Calculated properties

With PBEsol, we obtain for a free-standing 3 nm thick (111) film of Co (Fm-3m) (15 atomic layers, 300 K, current along [10-1], by projection on atomic spheres) a fraction of the ballistic conductance carried by layer 7 from the top of 7.2 % and a fraction of the ballistic conductance carried by layer 8 from the top of 6.6 %.
Calculations on a vanadium substitutional on silicon neighboring a magnesium substitutional on silicon in 4H-SiC (4H polytype, charge state -2, S = 1/2, both on quasi-cubic Si sites, approximately C1 symmetry) with r2SCAN on HSE06 geometries yield a combined contribution of all carbon atoms to the net spin magnetisation of -0.07 electrons, a combined contribution of all magnesium atoms to the net spin magnetisation of 0.00 electrons, a combined contribution of all silicon atoms to the net spin magnetisation of 0.08 electrons and a combined contribution of all vanadium atoms to the net spin magnetisation of 1.00 electrons.
Calculations on a C atom (bonded to O and Co, and to O of the surface; one of 2 alike) of intact adsorbed CoCp(CO)2 on clean m-HfO2(001) (at a coverage of 0.95/nm²) with HSE06 ΔSCF on r2SCAN+rVV10 geometries (remark: its lab check passed, but had no case like this; the surface is metastable, as it has a lower form; a bond of the surface opens; less sure, as electrons probably drifted into a level that the hole pulls down) yield a C 1s core ionization energy (relative to the vacuum level of the surface with no adsorbate, calibrated using one experimental peak) of 292.91 eV.
Calculations on the ligand dissociation step Mo(cyclo[CCHCHCHCHCH])(C6H6)(ad) → cyclo[CCHCHCHCHCH](ad) + Mo(C6H6)(ad) on the Si-terminated (110) facet of Mo5Si3 with RPBE//rev-vdW-DF2 yield a transition-state energy relative to the adsorbed reactant of 0.98 eV.
With HSE06-D3(BJ)//r2SCAN+rVV10, we obtain for the etch step (*O)2SiF2 + HF(g) → (*O)SiF3 + *OH (HF breaking the Si-O back bond; once the site has reacted with 1 HF) on α-cristobalite SiO2(101) with 4.9 NH2 per nm² (1.63 nm² cell) (remark: r2SCAN+rVV10 missed its lab check on barriers; the surface is metastable, as it has a lower form) an activation energy from the adsorbed state of 1.44 eV, a transition-state energy minus the sum of the isolated reactant energies of 0.87 eV and an Ea (reverse) of 0.95 eV.
With r2SCAN with half a core hole, we obtain for an O atom (neighbours Ga at 1.89 Å (which has 4 O), In at 2.06 Å (4 O), In at 2.22 Å (6 O)) in amorphous InGaZnO4 of low density (5.24 g/cm³) (defect-free, quenched sample 1, 1 eV broadening, energy scale calibrated to ZnO's measured peak) (remark: not checked against measurements; a learned potential made the glass) an oxygen K-edge photoabsorption cross section at peak 1 of 3 of 1.16 Mb, an O K-edge XAS peak cross-section (peak 2 of 3) of 0.77 Mb and a photoabsorption cross-section σ at the 3rd of 3 O K-edge peaks of 0.88 Mb.
Calculations on SiHCl3* dissociation into SiCl3* and H* on Si-terminated Mo3Si(110) with 16.3 preadsorbed O atoms per nm² (in-plane cell area 1.35 nm²) with harmonic transition-state theory on r2SCAN+rVV10//rev-vdW-DF2 (remark: the same calculation in rev-vdW-DF2 missed its lab check on clean surfaces' barriers; the surface itself rearranges; counts from the reactant's rearranged layer; the top may be too high, as its layer is in a higher form than the reactant's; the search may have missed a lower arrangement of the layer; may include a further rebuilding of the surface; only an estimate, as no saddle converged; may be too fast, as any rise to the separated fragments isn't counted) yield a log10 γ (reaction probability per gas-phase collision with the surface, no blocking by the layer, 300 °C) of -10.0.
With PBEsol + Kubo-Greenwood, we obtain for randomly distributed substitutional Ar on Sc sites in cubic Al3Sc (Pm-3m, cubic) (12% of Sc sites, equivalent to 2.9 per 100 total lattice sites, no thermal vibrations, isotropic average) a residual resistivity ρ0 of 25.5 μΩ cm and a ρ_res/c (c = defect concentration) of 8.8 μΩ cm per % of sites.
Calculations on a single Ru adatom at an A step (with a square microfacet) of Pd(111) with transition-state theory on PBEsol (remark: the same calculation in r2SCAN+rVV10 missed its lab check on barriers; the adatom is metastable, as it's lower once it enters or rearranges the surface; the prefactor is assumed, and may be tenfold off; only a scale, as the barrier is under 3 kT) yield an exchange rate per path for step descent at 25 °C of 1.9e+12 s⁻¹, an exchange rate per path for step descent at 100 °C of 2e+12 s⁻¹, an exchange rate per path for step descent at 250 °C of 2.1e+12 s⁻¹ and an exchange rate per path for step descent at 400 °C of 2.2e+12 s⁻¹.
Calculations on a gain peak (mostly the N-H stretch of hydrogen-bonded NH2 bonded to Hf and Si; the higher in wavenumber of 2 such) in the infrared difference spectrum (after less before, reacting groups only, field normal to the surface, 20 cm-1 line width) of the step N-HfCl3* + NH3 → N-HfCl2(NH2)* + HCl (earlier: HfCl4 binds at N-H and loses Cl as HCl) on β-Si3N4(0001) with 6.0 NH2/nm² and 6.0 NH/nm² (in-plane cell area of 1.5 nm²) with r2SCAN+rVV10 (remark: not checked against measurements; the product may have lower forms) yield an infrared intensity per cell of a single line as high as the gain peak of 27 km/mol.
With rev-vdW-DF2, we obtain for the band of the O-H stretch of weakly hydrogen-bonded OH bonded to two Al (2 modes per cell) at the reacting site before the step O-H* + O-HfCl3* → (O)2HfCl2* + HCl (earlier: HfCl4 binds at O-H and loses Cl as HCl) on α-Al2O3(0001) (hydroxylated, bridging OH: 15.3 nm⁻²) (in-plane cell area of 1.4 nm²) (remark: not checked against measurements) an IR intensity per cell from the dynamic dipole normal to the surface of 180 km/mol.
Calculations on a silicon dangling bond back-bonded to three carbon atoms near the interface of SiO2 with the (1-100) face of 4H-SiC (0.2 Å into the 4H-SiC from interface 1, total charge 0, reaction: Si• + H2O → Si-OH + H) with r2SCAN (remark: one path at one site in one model; the products have a lower arrangement; not checked against measurements) yield an energy of the final state with respect to the neutral dangling bond plus free H2O of 0.05 eV.
Calculations on the reaction SiH2N(C(CH3)(NCH3))(CH3)* → SiHN(C(CH3)(NCH3))(CH3)* + H* on Ni/Si-terminated NiSi(010) (axes b < a < c) with rev-vdW-DF2 (remark: this method missed its lab check; the surface itself rearranges; the saddle is mainly another motion than the bond's breaking) yield a transition-state energy relative to the adsorbed reactant of 0.11 eV.
With r2SCAN+rVV10, we obtain for polar orthorhombic (Pca21) HfO2 with Sc on 12.5% of the cation sites and compensating vacancies on 3.12% of the O sites ((001) film at +2% biaxial strain, one quasi-random Hf28Sc4O62 cell, uniform polarization reversal through the tetragonal structure) (remark: the tetragonal structure is distorted) a mean anion displacement relative to the cations of 0.504 angstrom and a path-averaged Z* per anion of -1.88 e.
Calculations on a lone Mn adatom on an octahedrally coordinated (1T) HfSe2 monolayer with rev-vdW-DF2 (remark: the same calculation in r2SCAN+rVV10 missed its lab check on barriers; a closer site of lower spin may have been missed) yield an activation energy for adatom hopping along the easiest direction of 0.626 eV.
With optB88-vdW//rev-vdW-DF2, we obtain for CH3NCH2 on the Al-terminated (110) surface of D0₂₃ ZrAl3 (remark: the same calculation in rev-vdW-DF2 missed its lab check) a binding energy to the surface (negative if bound) of -1.64 eV and an E_form (ref. CH4(g), NH3(g), H2(g)) of 1.41 eV.
With rev-vdW-DF2, we obtain for the deposition of ZrSi2(s) from ZrI4(g) and 4 SiH3N(CH3)2(g), releasing 4 CH3NCH2(g), 2 SiI2(g) and 8 H2(g) (remark: this method missed its lab check, putting depositions too far uphill) a ΔE_elec of reaction of 8.40 eV, a Gibbs free energy change at 200 °C for gaseous reactants and products each at 1 bar of 1.95 eV, a Gibbs free energy change at 300 °C for gaseous reactants and products each at 1 bar of 0.82 eV and a Gibbs free energy change at 400 °C for gaseous reactants and products each at 1 bar of -0.32 eV.
With RPBE ΔSCF on r2SCAN+rVV10 geometries, we obtain for a surface Ti atom (bonded to 5 N, and to F of the adsorbate; 0.1 Å above the adsorbate-free surface's top heavy atom) beside reacted CF (split into C (on N and Ti) and F (on Ti)) on bare TiN(100) surface (at a coverage of 0.86/nm²) (remark: its lab check passed, but had no case like this; other products may be lower) a ΔBE(Ti 2p3/2) vs. the substrate peak of 0.78 eV.
With PBEsol, we obtain for an ordered substitutional alloy with Sc occupying 1/8 of the Ga sites in GaN (P6_3mc, hexagonal) (wurtzite-type, uncharged Ga7ScN8 cell in space group P3m1, [0001] tensile loading with all other stresses relaxed to zero) a true tensile stress σ at ε = 1% of 2.71 GPa, a true tensile stress σ at ε = 2.5% of 6.93 GPa, a true tensile stress σ at ε = 5% of 13.8 GPa, a true tensile stress σ at ε = 7.5% of 20.1 GPa, a true tensile stress σ at ε = 10% of 25.5 GPa and a true tensile stress σ at ε = 12.5% of 29.0 GPa.
With LAK ΔSCF on r2SCAN geometries, we obtain for an O atom (bonded to 4 Hf at 2.03 to 2.46 Å; 3.2 Å from the defect's centre; 4.5 Å into the amorphous HfO2 from the electrode's outer plane) at Cl on O's site (1.9 Å into the amorphous HfO2 from the electrode's outer plane) in a stack of Ti3AlC(001)–amorphous HfO2–Ti3AlC(001) junction (remark: atoms' shifts narrowly missed their lab check; one small model of the interface; the stack's own moments are left out) an O 1s binding energy shift with respect to the same atom without the defect of 0.19 eV.
With r2SCAN+rVV10//rev-vdW-DF2, we obtain for the Mo((CH3)3CN)2(N(CH3)2)2* → Mo((CH3)3CN)2(CH3NCH2)(N(CH3)2)* + H* step on Mo(110) with a preadsorbed CO layer of 9.1 nm⁻² (in-plane cell area 1.75 nm²) (remark: the same calculation in rev-vdW-DF2 missed its lab check on clean surfaces' barriers) a transition-state energy relative to the adsorbed reactant of 0.54 eV.
Calculations on an ordered monolayer of the sulfonic acid C6H6O3S (R-SO3H → RSO3* + H*, R = phenyl, H* on a surface anion) on bare monoclinic ZrO2(-111) (4.51 molecules per nm², 2 per cell) with rev-vdW-DF2 yield an average number of bonds to the surface of 1.5 per molecule and an average length of the bonds between the molecule's oxygen and surface zirconium of 2.23 angstrom.
With rev-vdW-DF2, we obtain for CH3O on CH2CHCHCH2/Ru(0001) at a precoverage of 2.0 CH2CHCHCH2/nm² (in-plane cell area 1.02 nm²) a minimum bond length from adsorbed-species oxygen to surface ruthenium of 2.19 angstrom, a C-H bond length of the adsorbed species of 1.10 angstrom and a C-O bond length of the adsorbed species of 1.42 angstrom.
With rev-vdW-DF2//r2SCAN+rVV10, we obtain for the reaction C3H8(g) → CH(CH3)2* + H* (dissociative adsorption; CH(CH3)2 goes to the Al atom and H to the N atom) at two bonded surface atoms (bare Al and bare N) on unpassivated clean AlN(10-10) surface (A = 1.23 nm² per surface cell) (remark: not checked against measurements) an adsorption energy before reaction (negative if bound) of -0.50 eV and a reaction energy from separated reactants to product of -1.44 eV.